Calculated properties

a symmetric Σ7 (321)[-111] tilt grain boundary in RuAl (CsCl structure) decorated with Mn on Ru sites (boundary loaded with 1.0 solute atoms per nm²) was studied in r2SCAN meta-GGA, where its nearest-neighbor Mn-Al distance (shortest) equals 2.51 Å, its nearest-neighbor Mn-Ru distance (shortest) equals 2.63 Å, its manganese solute charge by Bader partitioning equals -0.18 e, its solute-induced expansion normal to the boundary (relative to the clean boundary) equals 0.00 Å and its local magnetic moment on the Mn solute equals 3.35 μ_B.